First-principles data

With HSE06 on r²SCAN geometries, we obtain for a Ga atom (bonded to 4 O; 3.95 Å from the defect) at interstitial H (charge -1; as a hydroxyl; nearest metals Zn at 2.5 Å, In at 2.7 Å, Ga at 2.9 Å, In at 3.0 Å and In at 3.0 Å) in amorphous InGaZnO4 generated with a cooling rate of 270 K/ps (remark: such values missed their lab check; a learned potential made the glass; it may ionize in a larger cell; metals trap two of the electrons, and in HSE06 such forms are almost never as stable as charge +1) a ⁷¹Ga C_Q of 17.0 MHz.

Calculations on S at the Σ9 (111)/(-1-15)[1-10] asymmetric tilt grain boundary in fcc Cu (substituting for Cu, 1.0 solute atoms per nm²) with r²SCAN (remark: a lower structure may exist) yield a minimum S-Cu internuclear distance of 2.36 Å, a Bader-analysis charge state of the sulfur solute (negative = electrons gained) of -0.77 e and a segregation-induced normal expansion of the grain boundary, relative to the undecorated boundary of 0.05 Å.